Crystal & Space group & Functional & Remark & Magnetic moment [Bohr magnetons per atom] \\
\hline
Ir2Mn & I4/mmm & r²SCAN+rVV10 & - & 0.0 \\
HgTe3Y4 & Cmmm & r²SCAN+rVV10 & - & 0.0 \\
TiTa2Mo & F-43m & r2SCAN & - & 0.0 \\
Ca5Si2N6 & C2/m & r2SCAN & - & 0.0 \\
K3NdO6Sb2 & P-3m1 & r2SCAN & 4f moments left out & 0.0 \\
Ga3Nb3Sb3Ti7 & P-62m & r²SCAN+rVV10 & the magnetic order is undecided & 0.0 \\
wurtzite-stannite Cu2MnS4Si & - & r2SCAN & - & 0.0 \\
spinel In2MgS4 & - & r2SCAN & - & 0.0 \\
B4CrMg & Pbam & PBEsol & - & 0.0 \\
MnO4Ta & P2/c & r2SCAN & - & 0.0 \\
CrLaOTe2 & Pnma & r2SCAN & - & 0.0 \\
alpha-MgPd3 & - & r2SCAN & - & 0.0 \\
LaNaO6Zr2 & Imm2 & r²SCAN+rVV10 & - & 0.0 \\
ClNd2Ni2 & P63/mmc & r2SCAN & 4f moments left out; the magnetic order is undecided & 0.0 \\
HfOSe & P213 & r2SCAN & - & 0.0 \\
Be4Te3S & P-4m2 & r²SCAN+rVV10 & - & 0.0 \\
InSiSe3 & P-31m & r²SCAN+rVV10 & - & 0.0 \\
N2SiTi4 & Cmcm & r2SCAN & - & 0.0 \\
Ti4O3N & Pm-3m & r2SCAN & - & 0.0 \\
C2Nb3 & R-3m & r2SCAN & - & 0.0 \\
RbSe2Tb & R-3m & r2SCAN & 4f moments left out & 0.0 \\
Dy2Fe3Ni & R-3m & r2SCAN & 4f moments left out & 1.1 \\
ordered Mg0.25Hg0.75Se & I-42m & r²SCAN+rVV10 & - & 0.0 \\
C2SiTi4 & Cmcm & r2SCAN & - & 0.0 \\